Computed values

Task: estimate the r2SCAN result for N at the Σ3 (111)[1-10] symmetric tilt grain boundary in fcc Rh (one solute atom per 0.75 nm²) (remark: not checked against measurements; the host has moments that may be an artifact).
Answer: ΔEFS, interstitial solute from bulk Rh to the cleaved surface, solute not relocated after cleavage (negative if bound) -0.47 eV